- Fe4La3O12Y [Im-3m, no. 229], at the lattice parameters of La3YAl4O12: DFT-LDA net spin moment 0.49 Bohr magnetons per atom